DFT results

PBEsol gives Mo₂Nb₃TaC₃ (P3m1, trigonal) (remark: doubtful: it includes the strain energy of another functional's geometry) an enthalpy of formation of -0.5 eV/atom.